With DFT (PBEsol), we obtain for a hexagonal dizirconium silicide(10-10) slab (space group P-62m) (12.7 Å slab) a work function of 3.69 eV.
With vdW-DF-C09, we obtain for an orthorhombic In4IrLa(001) slab (space group Pmma) (14.9 Å slab) a work function of 3.06 eV.
Calculations on a trigonal NbLi2F6(10-10) slab (space group P-31m) (8.6 Å slab) with HSE06 hybrid DFT (remark: doubtful: a missing or small moment may come from starting with too little spin, or none) yield a work function of 3.10 eV.
Calculations on an In atom occupying a Hg lattice site in a sheet of mercury(II) iodide (1 in every 8 substituted) with DFT-LDA yield a work function of 5.01 eV.
Calculations on a slab cut parallel to the (010) plane of diiron carbide (approximately 10 Å thick) with DFT (PBEsol) yield a work function of 4.97 eV.
Calculations on a cubic AuLa2Ge(110) slab (space group Fm-3m) (5.3 Å slab) with r2SCAN meta-GGA yield a work function of 2.86 eV.
With HSE06 hybrid DFT, we obtain for the (001) surface of MnCo2 (space group Cmcm) (3.9 Å film) (remark: doubtful) a work function of 4.30 eV.
With BEEF-vdW, we obtain for a tetragonal Zn4Rh2Y(100) slab (space group P4_2/mnm) (11.0 Å slab) a work function of 4.28 eV.
Calculations on a slab cut parallel to the (110) plane of NiSc (~9 Å thick, outermost Ni replaced by Cu) with r2SCAN meta-GGA yield a work function of 3.51 eV.
With r2SCAN meta-GGA, we obtain for a rhombohedral Au2MgCa(11-20) slab (space group R-3m) (4.7 Å slab) a work function of 2.94 eV.
Calculations on a tetragonal Ru2MnTa3(110) slab (space group P4/mmm) (8.6 Å slab) with HSE06 hybrid DFT yield a work function of 4.72 eV.
Calculations on a slab cut parallel to the (10-10) plane of Zr8Sc (~7 Å thick ({11-20} of the parent hexagonal lattice), outermost Zr replaced by Hf) with DFT (PBEsol) yield a work function of 4.24 eV.